{"formula": "Na₂ZrS₃", "sg": "C2/m, no. 12", "xc": "r2SCANh", "total magnetic moment per atom [μ_B/atom]": 0.00}
{"formula": "Cs₂BaTe₂O₈", "sg": "Cm, no. 8", "xc": "r2SCAN", "total magnetic moment per atom [μ_B/atom]": 0.00}
{"formula": "Ga₃S₄", "sg": "C2/m, no. 12", "xc": "r2SCAN+rVV10", "calculated energy band gap [eV]": 1.82}
{"formula": "BaIr(PO₄)₂", "sg": "C2/m, no. 12", "xc": "r2SCAN+rVV10", "remark": "the magnetic order is undecided", "total magnetic moment per atom [μ_B/atom]": 0.00}
{"formula": "LaMg₃N₃", "sg": "Pnma, no. 62", "xc": "r2SCAN", "volume per atom [Å³ per atom]": 13.8}
{"formula": "Te₂Se₂O₃", "sg": "P1̄, no. 2", "xc": "r2SCAN+rVV10", "ΔE_f [eV per atom]": -0.67}
{"formula": "Pd₉Te", "sg": "P4/nmm, no. 129", "xc": "r2SCAN", "lowest optical phonon frequency ω_opt(Γ) [cm⁻¹]": 34, "ω_max(Γ) without LO-TO splitting [cm⁻¹]": 208}
{"formula": "ZnMn₂SiS₅", "sg": "Cmm2, no. 35", "xc": "r2SCAN+rVV10", "total magnetic moment per atom [μ_B/atom]": 0.00}